According to r2SCAN+D3(BJ), ordered Zr0.5Ti0.5SeS (#8) (1/1 SL) has a calculated energy band gap of 0.3 eV.